At the r²SCAN+rVV10 level, the (10-11) facet of Hg2Ca in P6/mmm shows a γ_surf of 0.8 J/m².
According to r²SCAN+rVV10, the (101) surface of Y2InSe in Cmcm has a γ_surf of 0.9 J/m².
According to DFT-r2SCAN, the (001) facet of ThSbTe in P4/nmm has a γ_surf of 0.3 J/m².
At the DFT-r2SCAN level, the (221) facet of V4Ta11 in P42/mnm shows a γ_surf of 2.8 J/m².
At the DFT (LDA) level, the (001) surface of Ta3Te2 in I4/mmm shows a γ_surf of 0.1 J/m².
At the DFT-r2SCAN level, the (20-1) facet of SrLi3P2 in C2/m shows a γ_surf of 0.5 J/m².
According to DFT-r2SCAN, the (001) facet of Nb3K4O10 in I4/mmm has a γ_surf of 0.2 J/m².
At the DFT-r2SCAN level, the (01-15) surface of HfZr3C2 in R-3m shows a γ_surf of 1.9 J/m².
At the DFT-r2SCAN level, the (001) facet of ScLaSi in I4/mmm shows a γ_surf of 0.6 J/m².
According to r²SCAN+rVV10, the (210) facet of cubic antiperovskite PbSr3O has a γ_surf of 1.0 J/m².
According to DFT-r2SCAN, the (10-13) facet of Al10Mn3 in P63/mmc has a γ_surf of 1.5 J/m².
According to DFT-r2SCAN, the (210) surface of B2 CoAl in Pm-3m has a γ_surf of 2.7 J/m².